According to r2SCAN, the (100) surface of LuNi4Au (F-43m) (ending in Au over 2 Ni and, on the other side, ending in 2 Ni over Lu) has an averaged surface energy E_surf of 2.11 J/m² and a mean direction-averaged surface stress (tensile positive) of 1.4 N/m.